According to SevenNet-0 (machine-learned potential), HoIn2O4Cl in P4/mmm has a wavenumber of the lowest-lying optical phonon at the Brillouin zone centre (negative if imaginary) of -116.8 1/cm. According to GGA-PBEsol, TiGeO4 in C2/m (ordering with C2/m symmetry, 25% of pairs unlike) has a calculated energy band gap of 2.72 eV. According to rev-vdW-DF2, MgAl2GeO6 in P-3m1 (biaxially strained by -2.4% in the (0001) plane) has an elastic strain energy of 15.69 meV per atom and a mean biaxial stress (tension positive) of -10.09 GPa. According to WC, Ni3Ag6Sn2Bi in P3m1 has a density of states within about 0.4 eV of the Fermi energy of 0.451 states/eV per atom. At the PET-OMAD-S (machine-learned potential) level, Ti4AuHgC2 in P-6m2 shows a compression modulus of 146 GPa. According to r²SCAN, TaPtSi in Pnma has a compression modulus of 240 GPa. According to GGA-PBEsol, Ga3N2As in I-4m2 has a single-crystal elastic constant C33 of 159.0 GPa, a single-crystal elastic constant C44 of 77.62 GPa, a Poisson's ratio νH in the Hill approximation of 0.305, a theoretical Vickers hardness (Hv, empirical model) of 8.631 GPa, a longitudinal sound speed in the polycrystalline material of 5.853 km/s and a polycrystalline shear wave velocity of 3.101 km/s. According to PET-OMat-S (machine-learned potential), La3Fe2Ge2 in Immm has a compression modulus of 62 GPa. According to r²SCAN, La12PdAuIn4 in P-62m (-1.5% biaxial strain in the (0001) plane) has a strain component in the direction normal to (0001) of 2.187 %. According to EAM (force field), Pt3Pd4 in R3 has a single-crystal elastic constant C44 of 57.08 GPa, a Poisson's ratio νH in the Hill approximation of 0.388, a longitudinal sound speed in the polycrystalline material of 4.633 km/s, a polycrystalline shear wave velocity of 1.985 km/s and a Debye characteristic temperature from elastic data of 272.6 K. According to OFR2, V2PtPdGa2 in P-6m2 (remark: not the ground state; doubtful) has a calculated energy band gap of 0.00 eV. According to rVV10, C10H6O2 in P-1 (under 0.5 GPa) has a calculated minimum vertical band gap of 2.663 eV.